PBEsol+DMFT run on CoTeBr (space group C2/m), nanosheet, thickness 1 layer finished: largest local d moment surviving at long times in the paramagnet = 0.071 μB, maximum equal-time d-shell moment = 1.341 μB
PBEsol+DMFT run on VSr3N3 (space group Cmcm), neutral Va_Sr center (site 2 of 2), 28 atoms/cell finished: largest local d moment surviving at long times in the paramagnet = 0.578 μB, maximum equal-time d-shell moment = 1.664 μB
PBEsol+DMFT run on Al5Cr2Hf (space group C2/m) finished: largest local d moment surviving at long times in the paramagnet = 0.617 μB, maximum equal-time d-shell moment = 2.129 μB
PBEsol+DMFT run on cinnabar (HgS) (space group P3221), Pd substituting for Hg, 1 in 12 finished: largest local d moment surviving at long times in the paramagnet = 0.029 μB, maximum equal-time d-shell moment = 0.839 μB
PBEsol+DMFT run on Ta2TiGe2 (space group P4/mbm), (100) surface plane, 6.7 Å slab finished: largest local d moment surviving at long times in the paramagnet = 0.263 μB, maximum equal-time d-shell moment = 1.626 μB, mass enhancement m*/m = 1.085
PBEsol+DMFT run on cation-ordered orthorhombic TiZnN2 finished: largest local d moment surviving at long times in the paramagnet = 0.000 μB, maximum equal-time d-shell moment = 1.315 μB
PBEsol+DMFT run on V2PdTe6 (space group C2/m) finished: largest local d moment surviving at long times in the paramagnet = 1.367 μB, maximum equal-time d-shell moment = 2.255 μB, mass enhancement m*/m = 2.297
PBEsol+DMFT run on Fe2Si (space group P-3m1), Be_Si center, 1 of 12 replaced finished: largest local d moment surviving at long times in the paramagnet = 2.273 μB, maximum equal-time d-shell moment = 2.557 μB
PBEsol+DMFT run on Al2FeRu (space group Fm-3m), (110) surface plane, 8.3 Å slab finished: largest local d moment surviving at long times in the paramagnet = 2.157 μB, maximum equal-time d-shell moment = 2.457 μB
PBEsol+DMFT run on Pd4Ni2Si7Ge (space group Cm) finished: largest local d moment surviving at long times in the paramagnet = 0.035 μB, maximum equal-time d-shell moment = 0.969 μB, mass enhancement m*/m = 1.038
PBEsol+DMFT run on monoclinic CoSb2 finished: largest local d moment surviving at long times in the paramagnet = 0.000 μB, maximum equal-time d-shell moment = 1.343 μB, mass enhancement m*/m = 1.196
PBEsol+DMFT run on AlFeMn (space group P4/nmm), (100) surface plane, 11.2 Å slab finished: largest local d moment surviving at long times in the paramagnet = 3.370 μB, maximum equal-time d-shell moment = 3.552 μB
PBEsol+DMFT run on Ni2CoRu (space group R-3m) finished: largest local d moment surviving at long times in the paramagnet = 0.984 μB, maximum equal-time d-shell moment = 1.680 μB, mass enhancement m*/m = 2.296
PBEsol+DMFT run on Au4RuSc5 (space group P4/mmm) finished: largest local d moment surviving at long times in the paramagnet = 0.031 μB, maximum equal-time d-shell moment = 1.436 μB
PBEsol+DMFT run on Ti8C5 (space group R-3m) finished: largest local d moment surviving at long times in the paramagnet = 0.112 μB, maximum equal-time d-shell moment = 1.558 μB
PBEsol+DMFT run on RuMnCaGe2 (space group I-4m2), (100) surface plane, 4.0 Å slab finished: largest local d moment surviving at long times in the paramagnet = 3.592 μB, maximum equal-time d-shell moment = 3.724 μB